Simulation summary

[ωB97M-V//ωB97X-D3(BJ)] unimolecular decomposition MnBr3⁻ → Br⁻ + MnBr2 in vacuum (remark: not checked against measurements): E_diss at 0 K = 2.60 eV
[r²SCAN+rVV10 + SOC] bismuth adatom on a free-standing trigonal-prismatic (2H) MoSe2 monolayer (remark: its spin or shape changed in this method; such values missed their lab check): (+1/0) level relative to the valence band maximum = 0.21 eV, (+1/0) level's depth below the conduction band minimum = 1.25 eV, vacuum-aligned ε(+1/0) = -5.27 eV, (0/-1) level relative to the valence band maximum = 1.86 eV, (0/-1) level's depth below the conduction band minimum = -0.39 eV, vacuum-aligned ε(0/-1) = -3.62 eV
[r²SCAN ΔSCF on r²SCAN+rVV10 geometries] clean cubic TaN(100) in a distorted geometry, C atom (bonded to 2 H, C and S) of intact adsorbed EtSH, surface coverage 0.65 nm⁻² (remark: not checked against measurements; the thin slab distorts; the surface is metastable, as it has a lower form; the slab is probably too thin, so it may be 0.4 eV off): core-level C 1s binding-energy shift (relative to C bonded to 2 H, C and S in gaseous EtSH, after adding the adsorbate-free surface's work function) = -1.95 eV, initial-state part of the C 1s shift (relative to C bonded to 2 H, C and S in gaseous EtSH, after adding the adsorbate-free surface's work function) = 0.82 eV, final-state (screening) part of the C 1s shift (relative to C bonded to 2 H, C and S in gaseous EtSH, after adding the adsorbate-free surface's work function) = -2.77 eV
[r2SCAN] amorphous InGaZnO4 of low density (4.75 g/cm³), O atom (of a hydroxyl; neighbours Zn at 2.00 Å (which has 4 O), Ga at 2.17 Å (5 O), In at 2.17 Å (5 O); H at 0.977 Å; 0.98 Å from the defect) at interstitial H (charge -1; as a hydroxyl; nearest metals Zn at 2.3 Å, In at 2.6 Å, In at 2.7 Å, In at 2.8 Å and Ga at 2.9 Å) (remark: such values missed their lab check; a learned potential made the glass; metals trap two of the electrons, and in HSE06 such forms are almost never as stable as charge +1; includes a lasting rearrangement of the glass): oxygen-17 quadrupolar coupling C_Q = -6.25 MHz, quadrupole asymmetry parameter η = 0.29